Computed values

Q: What does r2SCAN+U give for monoclinic CuBiO₂ (space group C2/c, monoclinic)?
A: The V/N is 18.0 Å³ per atom.

Task: estimate the DFT (r2SCAN) result for tetragonal AlW (space group P4/nmm, tetragonal).
Answer: V/N 15.3 Å³ per atom

Task: estimate the DFT (r2SCAN) result for orthorhombic HfPt₂O₆ (space group Pnnm, orthorhombic).
Answer: bulk modulus K 226 GPa

Task: estimate the r2SCAN+D4 result for trigonal ZrLiTe₂(101̄0) (space group P3̄m1, trigonal).
Answer: surface energy σ 0.56 J/m^2

Task: estimate the hybrid DFT (HSE06) result for trigonal Be₁₂Mg₃Li₂SiN₁₂ (space group P3̄1m, trigonal).
Answer: ΔE_f -1.05 eV/atom

Q: What does DFT (r2SCAN) give for monoclinic YLu₅N₆ (space group C2/m, monoclinic)?
A: The magnetization M is 0.00 μB per atom.

Q: What does r2SCAN+rVV10 give for monoclinic AuSbTe (space group C2/m, monoclinic)?
A: The density is 9.56 g/cc, the decomposition energy (negative if stable) is 21 meV/atom, the atomisation energy per atom is 3.13 eV/atom and the DOS(E_F) is 0.30 per eV per atom.

Task: estimate the DFT (r2SCAN) result for tetragonal V₄SrK₂O₁₂ (space group P4/nbm, tetragonal).
Answer: magnetization M 0.00 μB per atom

Task: estimate the DFT (PBEsol) result for hexagonal BeHfSi (space group P6₃/mmc, hexagonal).
Answer: shear modulus of elasticity 125 GPa and tensile modulus 294 GPa

Task: estimate the r2SCAN+rVV10 result for Sc3Sb2Te (space group P63/mmc).
Answer: magnetization M 0.00 μB per atom

Q: What does DFT (r2SCAN) give for orthorhombic Ta₇LaO₁₉ (space group Amm2, orthorhombic)?
A: The ΔE_f is -3.16 eV/atom.

Q: What does DFT (r2SCAN) give for rhombohedral Be₂Co₄Ge₃ (space group R3̄m, rhombohedral)?
A: The magnetization M is 0.00 μB per atom.

Q: What does Boltzmann equation in r2SCAN give for trigonal Ga₂In₅N₇ (space group P3₁, trigonal) (temperature: 300)?
A: The Tr(κ_L)/3 at 300 K from DFT (r2SCAN) and the Boltzmann transport equation is 38.65 W/mK, the lattice thermal conductivity along the least conductive direction at 300 K (BTE, r2SCAN) is 38.41 W/mK, the ratio of largest to smallest principal lattice thermal conductivity at 300 K from the phonon Boltzmann equation at the r²SCAN level is 1.02, the mean fractional phonon linewidth at T = 300 K from r²SCAN Boltzmann transport calculations is 0.28 % and the relative coherence contribution to the lattice thermal conductivity at 300 K (BTE, r2SCAN) is 0.61 %.

Q: What does anisotropic Eliashberg theory in r2SCAN give for tetragonal PbNb₆TaZr₂ (space group P4/mmm, tetragonal)?
A: The anisotropic Eliashberg T_c (r2SCAN) is 10.9 K.

Task: estimate the r2SCAN+rVV10 result for orthorhombic RhPS (space group Pbca, orthorhombic).
Answer: magnetization M 0.00 μB per atom

Q: What does r2SCAN's bands with HSE06's correction to the gap (with spin-orbit coupling) give for half-Heusler BiRhTi (temperature: 600, carriers: electrons, doping: 19)?
A: The calculated band gap with SOC is 1.23 eV.

Task: estimate the Boltzmann equation in PET-OMat, on a structure that the potential relaxed and DFT didn't result for cubic InFe₄LiO₈ (space group F4̄3m, cubic) (temperature: 300, grain: 50).
Answer: orientationally averaged lattice thermal conductivity κ_lat with grain-boundary scattering (d = 50 nm, T = 300 K, ML potential, BTE) 4.78 W/mK

Q: What does PBEsol, on the structure from r2SCAN+U, of the electrons alone, at long wavelengths give for Mn4Ti3Ge5O20 (space group P-1)?
A: The refractive index calculated with the PBEsol functional is 2.289 and the optical birefringence from the PBEsol functional is 0.169.

Q: What does r2SCAN with the gap of HSE06, with independent particles give for monoclinic ordered Mg₀.₅Zn₀.₅AlSbTe (space group P2₁, monoclinic)?
A: The largest principal refractive index at 633 nm is 3.15.

Task: estimate the r2SCAN+rVV10 result for CaMg5Bi4 (space group P-3m1).
Answer: ΔE_f -0.50 eV/atom

Task: estimate the DFT (r2SCAN) result for cubic AuPdLi₂ (space group Fm3̄m, cubic).
Answer: ΔE_f -0.49 eV/atom

Task: estimate the r2SCAN+U, with independent particles result for monoclinic V₂NiO₆ (space group C2/m, monoclinic) (gap: own, wavelength: 193, period: 100, width: 30, height: 150).
Answer: n_film(193 nm) 2.24 and Im(ñ) of the film at 193 nm 1.50

Task: estimate the hybrid DFT (HSE06) result for MgCdGe2P4 (space group I-4).
Answer: calculated smallest direct gap 2.18 eV

Task: estimate the DFT (r2SCAN) result for tetragonal AlRe₂ (space group I4/mmm, tetragonal).
Answer: shear modulus of elasticity 154 GPa and tensile modulus 389 GPa